Computed values

formula	functional	result
the gas-phase protolysis SiHCl2F + HF → SiHClF2 + HCl	ωB97X-D3(BJ)	activation entropy at 298 K and 1 bar (from separated reactants, singlet path) -142.0 J/(mol K); zero-point contribution to the activation enthalpy (from separated reactants, singlet path) 1.7 kJ/mol
abstraction reaction SiCl(CH3)3 + NH2 → SiCl(CH2)(CH3)2 + NH3 in the gas phase	ωB97X-D3(BJ)	activation entropy at 298 K and 1 bar (from separated reactants, doublet path) -130.3 J/(mol K); zero-point contribution to the activation enthalpy (from separated reactants, doublet path) -2.4 kJ/mol
the gas-phase protolysis Sn(CH3O)2Cl2 + CH3OH → Sn(CH3O)3Cl + HCl	ωB97X-D3(BJ)	activation entropy at 298 K and 1 bar (from separated reactants, singlet path) -165.8 J/(mol K); zero-point contribution to the activation enthalpy (from separated reactants, singlet path) -7.0 kJ/mol
the gas-phase protolysis B(CH3)2(NH2) + NH3 → B(CH3)(NH2)2 + CH4	ωB97X-D3(BJ)	activation entropy at 298 K and 1 bar (from separated reactants, singlet path) -150.1 J/(mol K); zero-point contribution to the activation enthalpy (from separated reactants, singlet path) -3.2 kJ/mol
gas-phase protolysis of the aluminum complex Al(CH3CH(CH3)O)(CH3)2 by HI to give Al(CH3CH(CH3)O)(CH3)I + CH4	ωB97X-D3(BJ)	activation entropy at 298 K and 1 bar (from separated reactants, singlet path) -161.5 J/(mol K); zero-point contribution to the activation enthalpy (from separated reactants, singlet path) 2.0 kJ/mol
homogeneous gas-phase protolytic reaction between W(CH3)6 and HCl producing W(CH3)5Cl and CH4	ωB97X-D3(BJ)	activation entropy at 298 K and 1 bar (from separated reactants, singlet path) -164.9 J/(mol K); zero-point contribution to the activation enthalpy (from separated reactants, singlet path) 9.0 kJ/mol
homogeneous gas-phase protolytic reaction between Ta(CH3O)5 and HCl producing Ta(CH3O)4Cl and CH3OH	ωB97X-D3(BJ)	activation entropy at 298 K and 1 bar (from separated reactants, singlet path) -149.7 J/(mol K); zero-point contribution to the activation enthalpy (from separated reactants, singlet path) 4.1 kJ/mol
the gas-phase ligand exchange ReCl5 + SiH2I2 → ReCl4I + SiH2ClI	ωB97X-D3(BJ) (ωB97X-V for some structures)	activation entropy at 298 K and 1 bar (from separated reactants, triplet path) -176.4 J/(mol K); zero-point contribution to the activation enthalpy (from separated reactants, triplet path) 1.7 kJ/mol
the gas-phase ligand exchange Mo(CH3)3Cl2 + Al(CH3)3 → Mo(CH3)4Cl + Al(CH3)2Cl	ωB97X-D3(BJ)	activation entropy at 298 K and 1 bar (from separated reactants, doublet path) -191.4 J/(mol K); zero-point contribution to the activation enthalpy (from separated reactants, doublet path) 8.6 kJ/mol
homogeneous gas-phase protolytic reaction between W(CH3)5F and HF producing W(CH3)4F2 and CH4	ωB97X-D3(BJ)	activation entropy at 298 K and 1 bar (from separated reactants, singlet path) -168.8 J/(mol K); zero-point contribution to the activation enthalpy (from separated reactants, singlet path) 5.1 kJ/mol
gas-phase ligand exchange Al(CH3CH(CH3)O)(CH3)2 + SiCl(CH3)3 → Al(CH3CH(CH3)O)(CH3)Cl + Si(CH3)4	ωB97X-D3(BJ)	activation entropy at 298 K and 1 bar (from separated reactants, singlet path) -206.9 J/(mol K); zero-point contribution to the activation enthalpy (from separated reactants, singlet path) 7.0 kJ/mol